Calculated properties

compound, system, theory, remark, result
restructured bare β-Si3N4(0001) surface, "one impact of a neutral 25 eV Ar atom, incident along the normal, aimed at a point 0.1 Å from the middle of the widest gap between the top atoms, trajectory axis 0.24 Å from N sitting 1.7 Å below the top and 1.54 Å from Si sitting 1.9 Å below the top, slab temperature 0 K, at maximum force on the projectile", r2SCAN molecular dynamics, "one trajectory, not a mean", force on the incident particle 24.2 eV/Å; distance between the projectile and the nearest N atom 1.75 Å; projectile depth below the topmost host atom (negative if above) 0.38 Å; projectile kinetic energy 9.44 eV
"F-bearing amorphous SiO2, rearranged", "one impact of a neutral 25 eV Xe atom, normal incidence, impact line 0.56 Å from a F atom 1.4 Å below the top and 0.92 Å from a Si atom 2.3 Å below the top, slab at 0 K, at peak force on the projectile", r2SCAN molecular dynamics, "one trajectory, not a mean; a learned potential made the glass", force on the incident particle 12.3 eV/Å; distance between the projectile and the nearest F atom 2.05 Å